{"formula": "AlIr", "sg": "No. 221", "case": "diffusion of interstitial Ar", "xc": "r2SCAN+rVV10 on rescaled r2SCAN geometries", "remark": "not checked against measurements; the real crystal is probably full of vacancies, unlike this ideal one; the small cell strains the interstitial, raising its energy; the small cell strains the saddle, raising its energy", "classical energy barrier to three-dimensional migration (no ZPE) [eV]": 0.46, "3D diffusion barrier with r2SCAN zero-point correction [eV]": 0.45}
{"formula": "ZnSnO3 in the amorphous state", "case": "one Ne atom, static structure, most stable location in one simulation box, center-to-nearest-atom distance in undisturbed glass: 2.29 Å, shortest contact: Ne···O 2.41 Å", "xc": "r2SCAN+rVV10", "remark": "a learned potential made the glass", "highest harmonic frequency from the guest-only partial Hessian [cm-1]": 280, "2nd highest harmonic vibrational wavenumber of the guest in the rigid glass [cm-1]": 190, "3rd largest harmonic wavenumber of the guest species with the host immobilized [cm-1]": 130}
{"formula": "C_i point defect near the SiO2-on-Si3N4 interface", "case": "1.3 Å into the amorphous SiO2 from interface 2, bonded to 1 N + 1 O + 1 Si at charge +2, bonded to 1 O + 2 Si at charge -2", "xc": "DFT-HSE06", "remark": "one site in one model; one charge is only metastable; the defect moves or rebonds away from this site; its depth differs with its charge; this method missed its lab check", "(+1/0) charge transition level above the a-SiO2 VBM [eV]": 1.75, "trap depth below the conduction band of amorphous SiO2, +1/0 transition [eV]": 5.72}
{"formula": "C-for-Si substitution at the Σ5 (210)[001] STGB of fluorite NiSi2", "case": "substitutional at the most open Si site, one solute per 1.30 nm²", "xc": "DFT-r2SCAN", "remark": "not checked against measurements", "segregation energy from its most stable form, off the lattice sites beside an empty Si site, in bulk NiSi2 (negative if bound) [eV]": -1.95}